compound; space group; case; theory; yellowness b*; chroma C*; share of sunlight that a flat surface absorbs [%]; transmittance of daylight through a film 10 nm thick [%]; width of the hyperbolic range of photon energy [eV]; contrast of the reflectance between polarisations at 633 nm [points]
orthorhombic BaLuYSn2Se; Pmmn, orthorhombic; wavelength: 633, thickness: 10; r2SCAN+rVV10; 3; 5; 59; 36; 0.25; 8